Computed values

Ti3PoCl7 (P3m1, #156) by r2SCAN+U+rVV10 -> magnetization M 0.27 μ_B/atom